Computed values

Q: What does rev-vdW-DF2//r²SCAN+rVV10 give for the reaction [C4H10O3Si]H* + Ru(EtCp)2 → [C4H10O3Si]Ru(EtCp)* + EtCpH (Ru(EtCp)2 = bis(ethylcyclopentadienyl)ruthenium) at a full inhibitor layer of butyltrihydroxysilane (bound by Si(nBu)(OH)3 → SiC4H11O3* + H*; 2.8 per nm²), less one molecule per cell, on methylated amorphous SiO2 (a model of SiOCH), with 2.8 Si-CH3 and 1.4 OH per nm² (1.45 nm² cell) (remark: not checked against measurements; one patch of a glass that a learned potential made; the separated products may be too high; the slab may have a lower form)?
A: The ΔE, separated reactants → separated products is 1.76 eV.

Task: estimate the LAK on r²SCAN geometries result for a Ga atom (bonded to 4 O; 3.41 Å from the defect) at an O vacancy (charge 0; the missing O was bonded to 1 In, 1 Ga and 2 Zn; nearest metals Ga at 1.5 Å, Zn at 1.8 Å, In at 2.3 Å, Zn at 2.6 Å and Ga at 3.4 Å) in InGaZnO$_{4}$ quenched into the amorphous state at 270 K ps⁻¹ (remark: such values missed their lab check; a learned potential made the glass; the structure isn't a minimum in HSE06; includes a lasting rearrangement of the glass).
Answer: nuclear quadrupole coupling constant C_Q of ⁷¹Ga 20.7 MHz